Simulation summary

| crystal | space group | functional | cell volume per atom [Å³ per atom] |
|---|---|---|---|
| SnZrTh | I4/mmm | r2SCAN+rVV10 | 27.3 |
| ordered W0.5Mo0.5C | Imm2 | r2SCAN meta-GGA | 10.4 |
| SiPS | Pnna | HSE06+D3 | 19.9 |
| Pb5Rh3Cs2 | R-3m | DFT (PBE) | 32.3 |